DFT results

## monoclinic Ge2BiSbTe5(010) (space group Cm), 6.1-Å-thick slab
LAK results
electron affinity: 3.68 eV

## CdSiP2, (11-20) film, about 8 Å thick (on the ordered crystal's own axes), with As for the outermost P
AM05 results
electron affinity: 4.44 eV

## Bi3SbTe6 (space group Pm), sheet, 2 layers
PBE+D3 results
remark: doubtful
electron affinity: 4.46 eV

## tetragonal Al5P2As3(100) (space group I-4m2), 7.9-Å-thick slab
DFT-PBEsol results
electron affinity: 4.41 eV

## GeSi2N4 (space group P21/m), (100) surface, 13.5 Å film
PBEsol+D3(BJ) results
electron affinity: 5.69 eV

## tetragonal CdPb3O4 (space group P4mm), isolated sheet, thickness of 2 layers
DFT (LDA) results
remark: doubtful
electron affinity: 3.02 eV

## trigonal MgZnTe2(11-20) (space group P3m1), 8.9-Å-thick slab
HSE06@PBE results
electron affinity: 3.13 eV

## rhombohedral GeSnSSe(11-20) (space group R3m), 6.0-Å-thick slab
HSE06@PBE results
electron affinity: 4.01 eV

## cubic AlN(001) (space group Fm-3m), 16.2-Å-thick slab
DFT-PBEsol results
electron affinity: 1.38 eV
measured: AlN (P63mc): electron affinity = 1.9 eV

## tetragonal CsRbCl2(110) (space group P4/mmm), 6.7-Å-thick slab
PBE+D3(BJ) results
electron affinity: 1.14 eV

## 2H-WSSe (space group P6_3mc), isolated sheet, 1-layer-thick film
vdW-DF-cx results
remark: doubtful
electron affinity: 3.39 eV

## ceria (CeO2) (space group Fm-3m), (111)-oriented surface, 6.2-Å-thick slab
DFT-HSE06 results
electron affinity: 3.56 eV
measured: CeO2 (Fm-3m): electron affinity = 4 eV (from conduction band minimum versus vacuum)